When rhombohedral Rh5Mg (#155) (at 6 GPa) is calculated with DFT (r2SCAN) (remark: without LO-TO splitting), the highest optical phonon frequency at Γ is 342 cm^-1.
We ran HSE06+D3(BJ) on monoclinic Sc2LaF3At6 (#8) (on the lattice of LaY2F3At6) (remark: doubtful: a control may not isolate what it is meant to, or may not be quite as described; without LO-TO splitting) and found that its highest optical phonon frequency at Γ is 291 cm^-1.